formula; case; method; remark; mean energy of the Se p level in the conduction band relative to the VBM [eV]; bottom of the Se p level in the conduction band (above the valence band edge) [eV]; highest energy of the Se p-derived level in the conduction band, above the VBM [eV]; filling of the Se p level in the conduction band [%]; share on Se of the Se p level in the conduction band [%]
4H-SiC:Se (P63mc, 1.56% of Si sites, [Se] = 7.6×10²⁰ cm⁻³); neutral dopant in a periodic supercell, quasi-cubic site with 4 C neighbors, undoped r2SCAN lattice parameters, 3m site symmetry, without SOC; TASK on r2SCAN geometries; "not checked against measurements; another form is close in energy, and other methods may prefer it"; 3.32; 3.17; 3.48; 0.0; 29